At the HSE level, the (010) surface of Be2ZnSe3 [Cc] (5.6 Å film) shows a surface energy of 0.48 J/m2. According to PET-MAD-S 1.6 (machine-learned potential), the (110) surface of SrWGaO5 [C2/c] (10.3 Å film) has a surface energy of 0.91 J/m2. According to r²SCAN, the (11-20) surface plane of PdCo2NiGe2 [P3m1, no. 156] (4.0 Å film) (remark: doubtful: it includes the strain energy of another functional's geometry) has a surface energy of 1.25 J/m2. At the r²SCAN level, the (100) surface plane of BaAuBiSe3 [P21/m, no. 11] (8.4 Å film) (remark: doubtful: it includes the strain energy of another functional's geometry) shows a surface energy of 0.41 J/m2. According to LDA, the (100) surface plane of KCaAs [P4/nmm, no. 129] (10.1 Å film) (remark: doubtful: it includes the strain energy of another functional's geometry) has a surface energy of 0.51 J/m2. According to HSE, the (110) surface plane of L21 CrCo2Ge (4.0 Å film) (remark: doubtful: it includes the strain energy of another functional's geometry) has a surface energy of 1.98 J/m2. At the PET-OMat-S (machine-learned potential) level, the (001) surface plane of Ni8Sb [I4/mmm, no. 139] (3.6 Å film) shows a surface energy of 1.89 J/m2. According to PET-OMat-S (machine-learned potential), the (001) surface plane of Pd8AuIn2 [Immm, no. 71] (12.0 Å film) has a surface energy of 1.31 J/m2. According to rMS-RPBEl, the (010) surface plane of TaRu6Ga5 [Cmmm, no. 65] (6.4 Å film) (remark: doubtful: it includes the strain energy of another functional's geometry) has a surface energy of 1.90 J/m2. At the r2SCAN+rVV10 level, the (0001) surface of Au6CuSn12 [R-3] (7.6 Å film) shows a surface energy of 0.59 J/m2. According to LDA, the (100) surface plane of ScPd2Cu [I4/mmm, no. 139] (6.0 Å film) (remark: doubtful: it includes the strain energy of another functional's geometry) has a surface energy of 2.10 J/m2. At the PET-OMat-S (machine-learned potential) level, the (100) surface plane of ordered PbS0.25Te0.75 [C2/m, no. 12] (7.3 Å film) shows a surface energy of 0.50 J/m2. At the HSE level, the (100) surface plane of TaNi2Al5 [I4/mmm, no. 139] (7.9 Å film) (remark: doubtful: it includes the strain energy of another functional's geometry) shows a surface energy of 1.85 J/m2. At the rMS-RPBEl level, the (11-20) surface plane of AuInBi [P63mc, no. 186] (6.7 Å film) (remark: doubtful: it includes the strain energy of another functional's geometry) shows a surface energy of 0.43 J/m2. According to HSE, the (10-10) surface plane of Ti6In2O [P-3m1, no. 164] (15.2 Å film) (remark: doubtful: it includes the strain energy of another functional's geometry) has a surface energy of 1.79 J/m2. At the r2SCAN+rVV10 level, the (110) surface plane of Nb5In [P4/mmm, no. 123] (7.2 Å film) (remark: doubtful: it includes the strain energy of another functional's geometry) shows a surface energy of 2.35 J/m2. According to Stillinger-Weber (force field), the (010) surface plane of CdZn2S3 [Cc, no. 9] (17.6 Å film) has a surface energy of 1.06 J/m2. According to LDA, the (100) surface of AuAl8 [I4/mmm] (8.5 Å film) (remark: doubtful: it includes the strain energy of another functional's geometry) has a surface energy of 1.17 J/m2. According to r²SCAN, the (10-10) surface plane of ZrMoN2 [P31m, no. 157] (15.1 Å film) has a surface energy of 3.11 J/m2. At the MACE-MPA-0 (machine-learned potential) level, the (001) surface plane of NbRu6Al5 [Immm, no. 71] (19.1 Å film) shows a surface energy of 2.19 J/m2. According to SOGGA, the (110) surface of Hf3Zr2C2N3 [I4mm] (6.8 Å film) (remark: doubtful: it includes the strain energy of another functional's geometry) has a surface energy of 1.85 J/m2. At the r²SCAN level, the (010) surface plane of RuSbAs [P21/c, no. 14] (12.8 Å film) shows a surface energy of 1.26 J/m2. At the r²SCAN level, the (001) surface plane of IrIn2O6 [P42/mnm, no. 136] (14.7 Å film) shows a surface energy of 1.68 J/m2. At the PET-OMat-S (machine-learned potential) level, the (010) surface plane of BaCaFeN2 [C2/m, no. 12] (4.9 Å film) (remark: not the ground state) shows a surface energy of 0.44 J/m2.